r²SCAN+rVV10 gives initially bare InP(110), after adsorbing 8.2 N per nm² (1.47 nm² cell) (remark: a rebuilt layer, which a real surface needn't reach; this coverage is unstable against its neighbours, or a lower structure was missed) a mean N-In bond length (added N bonded to 2 In and 1 P, with at least one of those over 0.6 Å above it) of 2.158 Å and a mean N-P bond length (added N bonded to 2 In and 1 P, with at least one of those over 0.6 Å above it) of 1.617 Å.